Calculated properties

Task: estimate the hybrid DFT (HSE06) result for LiGeS (P-3m1).
Answer: calculated E_g (direct) 0.45 eV, mass per unit volume 3.06 g cm⁻³ and decomposition energy (negative if stable) 58 meV atom⁻¹

Task: estimate the rev-vdW-DF2 result for rhombohedral As2 I1 Te1 (R-3m).
Answer: net spin moment 0.00 μB/atom

Q: What does hybrid DFT (HSE06) give for orthorhombic silver orthovanadate (Ag3VO4) (Pmn2_1)?
A: The calculated bandgap energy is 2.10 eV.

Q: What does PBEsol, at 300 K with vibrations give for rhombohedral Ag1 Hf4 N3 (R-3m)?
A: The atomic volume at 300 K with phonon contributions (PBEsol) is 13.65 Å3/atom.

Task: estimate the DFT (r2SCAN) result for tetragonal Ca1 P4 Sc4 (I4/mmm).
Answer: average volume per atom 21.4 Å3/atom

Task: estimate the r2SCAN+D4 result for trigonal Al2 Cl2 Te4 Zr1 (P-3m1).
Answer: average volume per atom 32.2 Å3/atom

Task: estimate the DFT-PBEsol result for orthorhombic Li2 Lu1 Ni1 (Cmcm).
Answer: mass per unit volume 5.28 g cm⁻³ and N(E_F) 0.57 per eV per atom

Task: estimate the DFT (r2SCAN) result for monoclinic potassium disilicate (K2Si2O5) (C2/c) (spin-restricted).
Answer: calculated bandgap energy 4.07 eV